DFT results

Compound  Space group  Functional  Result
HfZr3Ga4  Cm  PET-OMAD-S (machine-learned potential)  Hill shear modulus 60.18 GPa; E_Hill 152.8 GPa; Poisson's ratio (Hill) 0.269; aggregate compressional wave velocity VP 4.832 km s⁻¹; speed of sound (shear waves, polycrystal) 2.716 km s⁻¹; Debye temperature from elastic wave velocities 339.6 K
BiCsSTe  R3m  DFT-PBEsol  Hill shear modulus 17.31 GPa; E_Hill 44.14 GPa; stiffness matrix element C11 56.09 GPa; stiffness matrix element C12 17.26 GPa; stiffness matrix element C13 22.42 GPa
AuCu₂Zn  I4̄m2  MACE-MPA-0 (machine-learned potential)  Hill shear modulus 36.96 GPa; E_Hill 101.0 GPa; stiffness matrix element C11 151.3 GPa; stiffness matrix element C12 116.4 GPa; stiffness matrix element C13 111.6 GPa; stiffness matrix element C33 151.9 GPa
CuGa₂V  P4/mmm  PET-OMAD-S (machine-learned potential)  Hill shear modulus 73.44 GPa; E_Hill 186.7 GPa; stiffness matrix element C11 216.7 GPa; stiffness matrix element C12 96.66 GPa; stiffness matrix element C13 92.42 GPa; stiffness matrix element C33 226.0 GPa
In6P3As2Sb  Pmm2  PET-MAD-S 1.6 (machine-learned potential)  Hill shear modulus 26.02 GPa; E_Hill 67.83 GPa; Poisson's ratio (Hill) 0.303; HV (empirical estimate) 3.929 GPa; aggregate compressional wave velocity VP 4.210 km s⁻¹; speed of sound (shear waves, polycrystal) 2.236 km s⁻¹
CCr₂Sn  P6₃/mmc  SevenNet-0 (machine-learned potential)  Hill shear modulus 40.98 GPa; E_Hill 113.1 GPa; stiffness matrix element C11 214.6 GPa; stiffness matrix element C12 141.9 GPa; stiffness matrix element C13 125.8 GPa; stiffness matrix element C33 202.2 GPa
AcNa₂S₄Y  P2/m  PET-MAD-S 1.6 (machine-learned potential)  Hill shear modulus 27.38 GPa; E_Hill 68.06 GPa; Poisson's ratio (Hill) 0.243; aggregate compressional wave velocity VP 4.440 km s⁻¹; speed of sound (shear waves, polycrystal) 2.588 km s⁻¹; Debye temperature from elastic wave velocities 292.7 K
ordered AgInZrTe₀.₅Se₂.₅  Pm  PET-MAD-S 1.6 (machine-learned potential)  Hill shear modulus 12.44 GPa; E_Hill 32.88 GPa; highest Γ-point phonon frequency of the simulation cell 229.6 cm⁻¹; ΔH_mix relative to AgInZrTe₃ (P21/m) and AgInZrSe₃ (P21/m) 18.45 meV/atom; Poisson's ratio (Hill) 0.321; aggregate compressional wave velocity VP 2.799 km s⁻¹
Sn2Ge3Si3  Amm2  GFN1-xTB (tight binding)  Hill shear modulus 28.02 GPa; E_Hill 74.40 GPa; Poisson's ratio (Hill) 0.328; HV (empirical estimate) 4.231 GPa; aggregate compressional wave velocity VP 4.963 km s⁻¹; speed of sound (shear waves, polycrystal) 2.513 km s⁻¹
CdMgO₇V₂  C2  PET-OMAD-S (machine-learned potential)  Hill shear modulus 26.80 GPa; E_Hill 73.38 GPa; highest Γ-point phonon frequency of the simulation cell 909.3 cm⁻¹; Poisson's ratio (Hill) 0.369; aggregate compressional wave velocity VP 5.625 km s⁻¹; speed of sound (shear waves, polycrystal) 2.565 km s⁻¹
Ag₂Cl₆SnSr  R3  PET-MAD-S 1.6 (machine-learned potential)  Hill shear modulus 5.42 GPa; E_Hill 15.33 GPa; stiffness matrix element C11 40.03 GPa; stiffness matrix element C12 30.17 GPa; stiffness matrix element C13 26.27 GPa; stiffness matrix element C33 30.81 GPa
IrTa₂Ti  Fm3̄m  PET-MAD-S 1.6 (machine-learned potential)  Hill shear modulus 69.49 GPa; E_Hill 186.4 GPa; stiffness matrix element C11 271.7 GPa; stiffness matrix element C12 157.2 GPa; stiffness matrix element C44 79.10 GPa; Poisson's ratio (Hill) 0.341